First-principles data

Within r2SCAN, Ca<sub>2</sub>NF (R3m) is found to have an electric field gradient (EFG) V<sub>zz</sub> at nitrogen nuclei of 0.72 ×10²¹ V/m², a quadrupole asymmetry parameter for nitrogen of 0.00, an unsigned quadrupole coupling constant (QCC) of N of 0.357 MHz, a highest nuclear quadrupole resonance frequency of nitrogen of 0.267 MHz, an electric field gradient (EFG) V<sub>zz</sub> at fluorine nuclei of -1.34 ×10²¹ V/m² and a quadrupole asymmetry parameter for fluorine of 0.00.
LaTiPt2Al (I-4m2) was studied in r2SCAN, where its electric field gradient (EFG) V<sub>zz</sub> at lanthanum nuclei equals 10.7 ×10²¹ V/m², its quadrupole asymmetry parameter for lanthanum equals 0.00, its unsigned quadrupole coupling constant (QCC) of La equals 53.4 MHz, its highest nuclear quadrupole resonance frequency of lanthanum equals 11.4 MHz, its electric field gradient (EFG) V<sub>zz</sub> at titanium nuclei equals 2.30 ×10²¹ V/m² and its quadrupole asymmetry parameter for titanium equals 0.00.
Sc<sub>5</sub>Sn<sub>2</sub>Ge<sub>2</sub> (Cmce) was studied in r2SCAN, where its electric field gradient (EFG) V<sub>zz</sub> at tin nuclei equals 15.2 ×10²¹ V/m², its quadrupole asymmetry parameter for tin equals 0.49, its electric field gradient (EFG) V<sub>zz</sub> at germanium nuclei equals 6.15 ×10²¹ V/m², its quadrupole asymmetry parameter for germanium equals 0.24, its unsigned quadrupole coupling constant (QCC) of Ge equals 29.2 MHz and its highest nuclear quadrupole resonance frequency of germanium equals 4.84 MHz.
LiTiO(PO4) (Pnma) was studied in r2SCAN, where its electric field gradient (EFG) V<sub>zz</sub> at lithium nuclei equals 0.103 ×10²¹ V/m², its quadrupole asymmetry parameter for lithium equals 0.58, its unsigned quadrupole coupling constant (QCC) of Li equals 0.100 MHz, its highest nuclear quadrupole resonance frequency of lithium equals 0.053 MHz, its electric field gradient (EFG) V<sub>zz</sub> at titanium nuclei equals -4.50 ×10²¹ V/m² and its quadrupole asymmetry parameter for titanium equals 0.04.
Ca<sub>2</sub>RhNbO<sub>6</sub> (P2<sub>1</sub>/c) was studied in r2SCAN, where its electric field gradient (EFG) V<sub>zz</sub> at niobium nuclei equals -1.64 ×10²¹ V/m², its quadrupole asymmetry parameter for niobium equals 0.04, its unsigned quadrupole coupling constant (QCC) of Nb equals 12.7 MHz and its highest nuclear quadrupole resonance frequency of niobium equals 2.12 MHz.
Within r²SCAN+rVV10, Tl<sub>2</sub>SrSe<sub>2</sub> (R-3m) is found to have an electric field gradient (EFG) V<sub>zz</sub> at selenium nuclei of -2.22 ×10²¹ V/m² and a quadrupole asymmetry parameter for selenium of 0.00.
Sr<sub>3</sub>(BO<sub>3</sub>)P (P6<sub>3</sub>/mmc) was studied in r2SCAN, where its electric field gradient (EFG) V<sub>zz</sub> at boron nuclei equals 2.78 ×10²¹ V/m², its quadrupole asymmetry parameter for boron equals 0.00, its unsigned quadrupole coupling constant (QCC) of B equals 2.73 MHz, its highest nuclear quadrupole resonance frequency of boron equals 1.36 MHz, its electric field gradient (EFG) V<sub>zz</sub> at phosphorus nuclei equals -2.02 ×10²¹ V/m² and its quadrupole asymmetry parameter for phosphorus equals 0.00.
Within r2SCAN, Ca2Co2Ge2N (C2/m) is found to have an electric field gradient (EFG) V<sub>zz</sub> at nitrogen nuclei of -2.13 ×10²¹ V/m², a quadrupole asymmetry parameter for nitrogen of 0.53, an unsigned quadrupole coupling constant (QCC) of N of 1.05 MHz and a highest nuclear quadrupole resonance frequency of nitrogen of 0.930 MHz.
GdZnIn (P6<sub>3</sub>/mmc) was studied in r2SCAN, where its electric field gradient (EFG) V<sub>zz</sub> at gadolinium nuclei equals -6.68 ×10²¹ V/m², its quadrupole asymmetry parameter for gadolinium equals 0.00, its unsigned quadrupole coupling constant (QCC) of Gd equals 205 MHz, its highest nuclear quadrupole resonance frequency of gadolinium equals 103 MHz, its electric field gradient (EFG) V<sub>zz</sub> at zinc nuclei equals 5.16 ×10²¹ V/m² and its quadrupole asymmetry parameter for zinc equals 0.00.
YCoCuGe<sub>2</sub> (I-4m2) was studied in r2SCAN, where its electric field gradient (EFG) V<sub>zz</sub> at copper nuclei equals -0.54 ×10²¹ V/m², its quadrupole asymmetry parameter for copper equals 0.00, its unsigned quadrupole coupling constant (QCC) of Cu equals 2.87 MHz, its highest nuclear quadrupole resonance frequency of copper equals 1.43 MHz, its electric field gradient (EFG) V<sub>zz</sub> at germanium nuclei equals 5.98 ×10²¹ V/m² and its quadrupole asymmetry parameter for germanium equals 0.33.
Within r2SCAN, LiPb<sub>2</sub>MnO<sub>6</sub> (R3) is found to have an electric field gradient (EFG) V<sub>zz</sub> at lithium nuclei of 0.09 ×10²¹ V/m², a quadrupole asymmetry parameter for lithium of 0.00, an unsigned quadrupole coupling constant (QCC) of Li of 0.083 MHz, a highest nuclear quadrupole resonance frequency of lithium of 0.041 MHz, an electric field gradient (EFG) V<sub>zz</sub> at manganese nuclei of 0.12 ×10²¹ V/m² and a quadrupole asymmetry parameter for manganese of 0.00.
Within r2SCAN, Sc6Mg2CO (Fm-3m) is found to have an electric field gradient (EFG) V<sub>zz</sub> at scandium nuclei of -4.58 ×10²¹ V/m², a quadrupole asymmetry parameter for scandium of 0.00, an unsigned quadrupole coupling constant (QCC) of Sc of 24.4 MHz, a highest nuclear quadrupole resonance frequency of scandium of 5.22 MHz, an electric field gradient (EFG) V<sub>zz</sub> at magnesium nuclei of 0.00 ×10²¹ V/m² and an electric field gradient (EFG) V<sub>zz</sub> at carbon nuclei of 0.00 ×10²¹ V/m².
Within r²SCAN+rVV10, YBiSe<sub>3</sub> (R3m) is found to have an electric field gradient (EFG) V<sub>zz</sub> at yttrium nuclei of 2.40 ×10²¹ V/m², a quadrupole asymmetry parameter for yttrium of 0.00, an electric field gradient (EFG) V<sub>zz</sub> at bismuth nuclei of 1.10 ×10²¹ V/m², a quadrupole asymmetry parameter for bismuth of 0.00, an unsigned quadrupole coupling constant (QCC) of Bi of 11.2 MHz and a highest nuclear quadrupole resonance frequency of bismuth of 1.87 MHz.
Fe<sub>5</sub>Co<sub>6</sub>Rh (Cmmm) was studied in r2SCAN, where its electric field gradient (EFG) V<sub>zz</sub> at rhodium nuclei equals 2.32 ×10²¹ V/m² and its quadrupole asymmetry parameter for rhodium equals 0.14.
Within r²SCAN+rVV10, Ba<sub>4</sub>Sb<sub>2</sub>O (I4mm) is found to have an electric field gradient (EFG) V<sub>zz</sub> at oxygen nuclei of 3.26 ×10²¹ V/m², a quadrupole asymmetry parameter for oxygen of 0.00, an unsigned quadrupole coupling constant (QCC) of O of 2.02 MHz and a highest nuclear quadrupole resonance frequency of oxygen of 0.605 MHz.
Within r²SCAN+rVV10, Cs3AcSb2O6 (P-3m1) is found to have an electric field gradient (EFG) V<sub>zz</sub> at actinium nuclei of -3.69 ×10²¹ V/m², a quadrupole asymmetry parameter for actinium of 0.00, an electric field gradient (EFG) V<sub>zz</sub> at antimony nuclei of -29.7 ×10²¹ V/m², a quadrupole asymmetry parameter for antimony of 0.00, an unsigned quadrupole coupling constant (QCC) of Sb of 390 MHz and a highest nuclear quadrupole resonance frequency of antimony of 117 MHz.
Zr<sub>2</sub>Rh<sub>2</sub>Cu<sub>2</sub>InAl (P-4m2) was studied in r2SCAN, where its electric field gradient (EFG) V<sub>zz</sub> at rhodium nuclei equals -1.12 ×10²¹ V/m², its quadrupole asymmetry parameter for rhodium equals 0.35, its electric field gradient (EFG) V<sub>zz</sub> at copper nuclei equals 0.77 ×10²¹ V/m², its quadrupole asymmetry parameter for copper equals 0.18, its unsigned quadrupole coupling constant (QCC) of Cu equals 4.08 MHz and its highest nuclear quadrupole resonance frequency of copper equals 2.05 MHz.
Zr<sub>6</sub>AlC<sub>4</sub> (Cmcm) was studied in r2SCAN, where its electric field gradient (EFG) V<sub>zz</sub> at aluminum nuclei equals 1.44 ×10²¹ V/m², its quadrupole asymmetry parameter for aluminum equals 0.03, its unsigned quadrupole coupling constant (QCC) of Al equals 5.09 MHz and its highest nuclear quadrupole resonance frequency of aluminum equals 1.53 MHz.
Within r²SCAN+rVV10, RaTeSe<sub>2</sub> (Pm) is found to have an electric field gradient (EFG) V<sub>zz</sub> at radium nuclei of -4.27 ×10²¹ V/m², a quadrupole asymmetry parameter for radium of 0.15, an electric field gradient (EFG) V<sub>zz</sub> at tellurium nuclei of -82.2 ×10²¹ V/m² and a quadrupole asymmetry parameter for tellurium of 0.00.
Within r2SCAN, RaLuAgS<sub>3</sub> (C2/m) is found to have an electric field gradient (EFG) V<sub>zz</sub> at silver nuclei of -5.24 ×10²¹ V/m², a quadrupole asymmetry parameter for silver of 0.40, an electric field gradient (EFG) V<sub>zz</sub> at radium nuclei of -14.2 ×10²¹ V/m², a quadrupole asymmetry parameter for radium of 0.04, an electric field gradient (EFG) V<sub>zz</sub> at lutetium nuclei of -7.03 ×10²¹ V/m² and a quadrupole asymmetry parameter for lutetium of 0.66.
CrPt2Sn4 (R-3m) was studied in r2SCAN, where its electric field gradient (EFG) V<sub>zz</sub> at chromium nuclei equals -6.06 ×10²¹ V/m², its quadrupole asymmetry parameter for chromium equals 0.00, its unsigned quadrupole coupling constant (QCC) of Cr equals 22.0 MHz and its highest nuclear quadrupole resonance frequency of chromium equals 11.0 MHz.
Within r2SCAN, BaRhAsF (P4/nmm) is found to have an electric field gradient (EFG) V<sub>zz</sub> at barium nuclei of -5.55 ×10²¹ V/m², a quadrupole asymmetry parameter for barium of 0.00, an unsigned quadrupole coupling constant (QCC) of Ba of 31.7 MHz, a highest nuclear quadrupole resonance frequency of barium of 15.8 MHz, an electric field gradient (EFG) V<sub>zz</sub> at rhodium nuclei of 0.20 ×10²¹ V/m² and a quadrupole asymmetry parameter for rhodium of 0.00.
Within r2SCAN, Zr<sub>4</sub>Co<sub>2</sub>Zn<sub>5</sub> (P2/m) is found to have an electric field gradient (EFG) V<sub>zz</sub> at cobalt nuclei of 8.25 ×10²¹ V/m², a quadrupole asymmetry parameter for cobalt of 0.16, an unsigned quadrupole coupling constant (QCC) of Co of 83.7 MHz and a highest nuclear quadrupole resonance frequency of cobalt of 17.9 MHz.
Within r2SCAN, AgMgVO4 (Pnma) is found to have an electric field gradient (EFG) V<sub>zz</sub> at silver nuclei of 8.39 ×10²¹ V/m², a quadrupole asymmetry parameter for silver of 0.25, an electric field gradient (EFG) V<sub>zz</sub> at magnesium nuclei of 2.09 ×10²¹ V/m², a quadrupole asymmetry parameter for magnesium of 0.68, an unsigned quadrupole coupling constant (QCC) of Mg of 10.1 MHz and a highest nuclear quadrupole resonance frequency of magnesium of 2.81 MHz.